DFT results

With ωB97M-V//PBE0-D3(BJ), we obtain for the gas-phase reaction BMe2(NiPr2) → BMe2 + NiPr2 (remark: not checked against measurements) a bond dissociation enthalpy at 298 K of 503.6 kJ mol⁻¹, a reaction Gibbs free energy at 298 K and 1 bar of 439 kJ mol⁻¹, a reaction Gibbs free energy at 500 K and 1 bar of 395 kJ mol⁻¹ and a reaction Gibbs free energy at 700 K and 1 bar of 352 kJ mol⁻¹.
With r²SCAN, we obtain for Mo self-diffusion along the Σ3 (111)[1-10] symmetric tilt grain boundary in bcc Mo (remark: this method missed its lab check) an activation energy Q for diffusion parallel to [1-10], incl. any defect formation of 1.73 eV, an activation energy Q for diffusion parallel to [11-2], incl. any defect formation of 1.76 eV and an activation energy difference relative to bulk diffusion, along the easiest direction of -2.69 eV.
With ωB97X-D3(BJ), we obtain for gaseous GeI3⁺ (singlet, cation of: triiodogermyl radical) a Hirshfeld charge on Ge of 0.38 e and a charge on each iodine atom by Hirshfeld partitioning of 0.21 e.
With LDA on r2SCAN+rVV10 geometries, we obtain for a free-standing HfO2 slab (parent phase: monoclinic P21/c, orientation: (100), cation layers: 6) (with 2 adsorbed HCl per face in a 27 Å² surface unit cell) (remark: not checked against measurements; sensitive to the arrangement of H) an absolute value of the vacuum-level discontinuity across the film of 0.00 eV.
Calculations on the reaction O-H* + SiMe3(NMe2) → O-SiMe3* + HNMe2 (SiMe3(NMe2) = (dimethylamino)trimethylsilane) on dried a-SiO2 with strained, exposed Si sites and 1.4 free OH/nm² (1.45 nm² supercell, gas pressure 10 Pa) with transition-state theory on HSE06-D3(BJ)//r2SCAN+rVV10 (remark: r2SCAN+rVV10 missed its lab check on sticking probabilities; one patch of a glass that a learned potential made; the slab has a lower form; with estimated vibrations) yield a log10 of the forward rate constant from the adsorbed state (s⁻¹) at 250 °C of 1.2.
With transition-state theory on rev-vdW-DF2//r2SCAN+rVV10, we obtain for the reaction O-[C4H12NSi]* + Hf(NMe2)4 → O-Hf(NMe2)3* + [C4H12NSi]NMe2 (Hf(NMe2)4 = tetrakis(dimethylamido)hafnium) at a full inhibitor layer of bis(dimethylamino)dimethylsilane (bound by SiMe2(NMe2)2 + H* → SiC4H12N* + C2H7N; 2.0 per nm²) on β-Si3N4(0001) slab carrying 6.0 OH and 6.0 NH surface groups per nm² (1.50 nm² supercell, gas pressure 10 Pa) (remark: not checked against measurements; from a constrained structure, not a true saddle; the final products' energy is unknown; the slab has a lower form; with estimated vibrations) a log10 of the net turnover frequency in s⁻¹ at 150 °C, neglecting competing reactions of -42.9, a log10 of the net turnover frequency in s⁻¹ at 250 °C, neglecting competing reactions of -35.3 and a log10 of the net turnover frequency in s⁻¹ at 350 °C, neglecting competing reactions of -30.1.
With r2SCAN+rVV10, we obtain for anatase TiO2 with 2 B for Ti and 1 O vacancy in 16 formula units (lowest arrangement found, stress-free, space group P-1, the ideal anatase cell's axes a ≤ b) (remark: not checked against measurements) an a-axis length of 3.762 angstrom, a unit cell parameter b of 3.798 angstrom, a unit cell parameter c of 9.621 angstrom, a volume per f.u. of 34.36 Å3 and a largest absolute difference between a cell angle and 90° of 0.9 °.
Calculations on an isolated pair of neutral Ca and As atoms (lowest electronic state found, relative to the separate atoms) with scalar-relativistic r2SCAN (remark: not checked against measurements) yield an E_int at R = 1.8 Å of 3.378 eV, an E_int at R = 2 Å of 0.522 eV, an E_int at R = 2.2 Å of -0.697 eV and an E_int at R = 2.4 Å of -1.441 eV.
With PBE0-D3(BJ)//ωB97X-D3(BJ), we obtain for the gas-phase dissociation SiF3 → SiF2 + F (remark: not checked against measurements) a BDE at 0 K of 4.51 eV.
Calculations on a junction of two fcc Al(111) electrodes with 14.5 O atoms per nm² between them (bottom to top, close-packed rows parallel, leads twinned) with r2SCAN + Landauer transport (remark: this method missed its lab check on sharp joins of pure metals; an idealized interface) yield an AR of 8.38 fΩ m², a R̄ of 92.1 % and a Landauer conductance per unit cross-sectional area of 0.1100 ×10¹⁵ S/m².
Calculations on the reaction Si-O + HCl → Si-Cl + H-O of one molecule with one Si-O bond in Si32P4O74 supercell representing PSG with Si/P = 8 (site selected for a low-lying product state, Si–O distance 1.63 Å, first shell of 4 O for the attacked Si and 2 Si for the leaving O, Si–O–Si = 137°) with r2SCAN+rVV10 (remark: the glass is a bond-switching model; the starting state may be no true minimum) yield a calculated E_g(Γ) of the cell in the reactant complex of 5.90 eV.
With r²SCAN, we obtain for fluorine incorporated in place of oxygen in an amorphous oxide of In, Ga and Zn in the atomic ratio 4:2:3 (E_F at the CB minimum, chemical potentials set to half the F2 and O2 energies, oxygen site previously 1.80 Å from Ga, 1.89 Å from Zn and 2.14 Å from In) (remark: a learned potential made the glass; not checked against measurements; one site in one model; the ion has left its site, so it's more like an interstitial near a neutral vacancy) a defect formation energy, q = -1 of 0.75 eV.
With r²SCAN, we obtain for the asymmetric 51.7° grain boundary (6 -8 5)/(2 0 -1) (Σ25) in CsCl-type NiAl (remark: may depend on the cell's size) a maximum interstitial hole radius, hole centre to nearest atom centre of 1.99 angstrom.
Calculations on the Co(i) defect in 4H-SiC (P63mc) (4H polytype, charge 0, spin 1/2, about Cs symmetry, nucleus: C with 4 Si at 1.81 to 1.95 Å and 1 Co at 1.98 Å, 1.98 Å from the atom with the most spin) with HSE06 (remark: this charge is never the stable one) yield a ¹³C Fermi contact term a of -6.31 MHz, a ¹³C anisotropic hyperfine parameter b (A∥ = a + 2b) of 2.14 MHz, an atomic spin population (Voronoi partitioning) of -0.001 electrons, a s-orbital spin population in the atom's PAW sphere of -0.001 electrons and a spin-up minus spin-down p occupation in the atom's PAW sphere of -0.001 electrons.
Calculations on a Zn atom (bonded to 4 O; to 5 O without the defect; 1.90 Å from the defect) at an O vacancy (charge 0; the missing O was bonded to 1 In, 1 Ga and 2 Zn; nearest metals Ga at 1.7 Å, In at 1.8 Å, Zn at 1.9 Å, Zn at 2.8 Å and Zn at 2.9 Å) in amorphous phase of In-Ga-Zn-O with 5:1:6 cation stoichiometry with r²SCAN (remark: not checked against measurements; a learned potential made the glass; with the core hole its sign may differ) yield an initial-state Zn 1s core-level binding energy shift relative to the Zn average in the defect-free film of 0.62 eV and an initial-state Zn 1s core-level binding energy shift relative to the same atom in the defect-free structure of 0.61 eV.
With RPBE, we obtain for the hcp-Ru(0001)/CsCl-type-ScAl(110) interface (bottom-to-top order, 10:4 surface-cell match, maximum strain 0.9%, 6° twist between close-packed rows of successive crystals) (remark: the same calculation in r2SCAN missed its lab check; an idealized interface) a Ru/ScAl work of adhesion, Ru lower and ScAl upper of 3.50 J m⁻².